DFT results

PBEsol run on Cu2Tl2SiGeSe8 [C2], on the lattice of Cu2In2SiGeSe8 finished: directional harmonic mean hole mass ⟨1/m_h*⟩⁻¹ = 0.141 m0
r2SCAN run on Ba5BiAsO2 [Cm, #8] (remark: doubtful) finished: directional harmonic mean hole mass ⟨1/m_h*⟩⁻¹ = 1.250 m0
GFN1-xTB (tight binding) run on 36H-SiC, applied [0001]–[11-20] shear of +6.75% (remark: doubtful: the result may have an error that comes from the set-up or the analysis) finished: directional harmonic mean hole mass ⟨1/m_h*⟩⁻¹ = 1.678 m0; vs lab value: unstrained SiC (6H, P63mc): hole mass = 1 m_e (single overall value)
r2SCAN run on Hf4Pt4TlInSb2 [I-4, #82] finished: directional harmonic mean hole mass ⟨1/m_h*⟩⁻¹ = 0.386 m0